Calculated properties

Pb6SiS8 (space group F-43m) | HSE12 | theoretical VBM–CBM gap: 3.07 eV
tetragonal MgCd3Ta2Pd18 (space group I4mm, no. 107) | HSE12s | theoretical VBM–CBM gap: 0.00 eV